At the WC level, Ge2 Ir2 Pd1 Pt1 Si2 (space group Pm, no. 6) (remark: doubtful: it includes the strain energy of another functional's geometry) shows an energy of mixing from PtPd3Ge2Si2 and PtIr3Ge2Si2 in the Pm structure of -24.55 meV/atom.